| Compound | Space group | Functional | R(589 nm) [%] | Refractive index at 589 nm | Extinction coefficient k at 589 nm | Refractive index at 193 nm | Extinction coefficient k at 193 nm |
|---|---|---|---|---|---|---|---|
| Ba2 Nb1 O6 Sn1 | #225 | DFT-PBEsol | 12.77 | 2.108 | 0.083 | 1.827 | 0.838 |